Calculated properties

We ran DFT (LDA) on Ti2GeSi3 (space group C2221) and found that its calculated band gap is 0.0 eV.